crystal & space group & theory & result \\
\hline
PaHTe₂ & No. 160 & r2SCAN+rVV10 & E(VB) − E(VB−1) 0.35 eV \\
O1-CoO₂ & - & r2SCAN+U+rVV10 shifted to the HSE06 gap & RI at 589 nm (polarization ⊥ c) 3.46; nc(589 nm) 2.60 \\
RuTl₂NaCl₆ & No. 225 & r2SCAN+rVV10 & saturation magnetization 0.047 T \\
TiGaSe₃ & No. 62 & r2SCAN+rVV10 & stiffness matrix element C44 14.4 GPa; stiffness matrix element C55 21.1 GPa; stiffness matrix element C66 16.6 GPa \\
Sn₂Pd₈Sb & No. 12 & r2SCAN & spectral reflectance R(λ) at 450 nm 49 %; spectral reflectance R(λ) at 550 nm 51 %; spectral reflectance R(λ) at 633 nm 55 %; spectral reflectance R(λ) at 650 nm 55 % \\
Ga₂Co₄Sc₃ & No. 12 & r2SCAN & magnetic moment per atom 0.55 μB per atom \\
Ga₂Cu₂Se₇Cl₈ & No. 15 & r2SCAN with spin–orbit coupling & valence-band spin splitting 0.00 meV; VB spin-splitting coefficient α 0.00 eV Å; conduction-band spin splitting 0.00 meV; linear spin-splitting coefficient of the conduction band 0.00 eV Å \\
Sn₄AlZn₃Sr₂ & No. 115 & r2SCAN & mean atoms-in-molecules (AIM) basin volume for Sr 20.9 Å^3; mean atoms-in-molecules (AIM) basin volume for Zn 19.7 Å^3; mean atoms-in-molecules (AIM) basin volume for Al 15.9 Å^3; mean atoms-in-molecules (AIM) basin volume for Sn 32.7 Å^3 \\
C₂₀H₁₇NO & No. 2 & r2SCAN+rVV10 & closest C–H contact distance 1.08 Å; closest C–O contact distance 1.22 Å; closest C–N contact distance 1.33 Å; nearest-neighbour spacing d(C–C) 1.39 Å \\
BaMo(BO3)2 & P-1 & r2SCAN+U shifted to the HSE06 gap & principal refractive index at 589 nm (axis inclined 50° to c) 1.84; n(589 nm) at 28° from the b axis 1.98; real part of the refractive index at 589 nm with the electric field 15° off the a axis 2.08 \\
NiNbTi & No. 46 & r2SCAN & unscreened plasma energy of the conduction electrons 3.13 eV; minimum unscreened plasma energy over polarizations 3.07 eV; lowest plasmon energy 10.11 eV; −ε1/ε2 at 633 nm 0.40; absorptance averaged over the solar spectrum in the opaque limit 34 %; luminous transmittance T_lum for a 10 nm thin film 20 % \\
Co13Ni2 & P-1 & r2SCAN & electronic DOS at the Fermi energy 0.89 per eV per atom \\
PtCa₂Sb & No. 11 & r2SCAN+rVV10 & Ca 3d partial density of states at the Fermi level per eV per Ca atom 0.35; Pt 5d partial density of states at the Fermi level per eV per Pt atom 0.31; Sb 5s partial density of states at the Fermi level per eV per Sb atom 0.032; Sb 5p partial density of states at the Fermi level per eV per Sb atom 0.84 \\
ZnCu₆Pd & No. 187 & r2SCAN & plasma frequency ωp 6.48 eV; Fermi velocity vF (rms) 7.59 ×10⁵ m/s; bulk resistivity × electron mean free path 9.84 ×10⁻¹⁶ Ω m²; minimum plasma frequency 6.01 eV; maximum plasma energy ħω_p 7.33 eV; electrical resistivity times electron mean free path (ρ·λ) for transport along the best axis 8.51 ×10⁻¹⁶ Ω m² \\
NiCoP & No. 129 & r2SCAN & electric field gradient Vzz at Co -0.48 ×10²¹ V/m²; asymmetry parameter of the electric field gradient at Co 0.00; absolute value of eQV_zz/h at the cobalt nucleus 4.85 MHz; highest Co NQR frequency 1.04 MHz; electric field gradient Vzz at Ni 2.11 ×10²¹ V/m²; asymmetry parameter of the electric field gradient at Ni 0.00 \\
SnCdAg₂Se₃S & No. 8 & r2SCAN+rVV10 & mean atoms-in-molecules (AIM) basin volume for Ag 23.3 Å^3; mean atoms-in-molecules (AIM) basin volume for Cd 21.8 Å^3; mean atoms-in-molecules (AIM) basin volume for Sn 21.0 Å^3; mean atoms-in-molecules (AIM) basin volume for Se 32.0 Å^3; mean atoms-in-molecules (AIM) basin volume for S 27.5 Å^3 \\
Bi₂RhLa₆ & No. 189 & r2SCAN+rVV10 & 6s orbital population per Bi atom (occupied states) 1.6; centre of gravity of the occupied Bi 6s states with respect to the Fermi energy -10.88 eV; 6p orbital population per Bi atom (occupied states) 3.5; centre of gravity of the occupied Bi 6p states with respect to the Fermi energy -2.53 eV \\
Ga₃Au₂ & No. 164 & r2SCAN & volume-normalized absorption cross section of a small nanosphere in water (400–700 nm) 8.8 μm²/μm³; volume-normalized absorption cross section of a small nanosphere in water (700–1350 nm) 1.9 μm²/μm³ \\
Bi₂WO₁₀Te₂ & No. 15 & r2SCAN+rVV10 & bulk modulus B0 63 GPa \\
Mn₂Ti₃WP₆O₂₄ & No. 146 & r2SCAN+U & volume dependence of the magnetic moment, ∂ln m/∂ln V 0.11; bulk modulus of elasticity 127 GPa \\
InPt₁₂Hf₃ & No. 123 & r2SCAN & Hf 5d partial density of states at the Fermi level per eV per Hf atom 0.061; Pt 5d partial density of states at the Fermi level per eV per Pt atom 0.34; In 5s partial density of states at the Fermi level per eV per In atom 0.021; In 5p partial density of states at the Fermi level per eV per In atom 0.066 \\
Ga₂Y₅Ge & No. 140 & r2SCAN & 4d orbital population per Y atom (occupied states) 2.0; centre of gravity of the occupied Y 4d states with respect to the Fermi energy -1.68 eV; 4s orbital population per Ga atom (occupied states) 1.1; centre of gravity of the occupied Ga 4s states with respect to the Fermi energy -6.43 eV; 4p orbital population per Ga atom (occupied states) 2.5; centre of gravity of the occupied Ga 4p states with respect to the Fermi energy -1.81 eV \\
MnYCsBr₆ & No. 149 & r2SCAN+U+rVV10 & hull distance 43 meV per atom; mass density 3.61 g/cm3 \\
LaIrPtSn2 & P4/nmm & r2SCAN & 5d orbital population per La atom (occupied states) 2.0; centre of gravity of the occupied La 5d states with respect to the Fermi energy -2.41 eV; 4f orbital population per La atom (occupied states) 0.2; centre of gravity of the occupied La 4f states with respect to the Fermi energy -1.75 eV; 5d orbital population per Ir atom (occupied states) 8.2; centre of gravity of the occupied Ir 5d states with respect to the Fermi energy -2.48 eV \\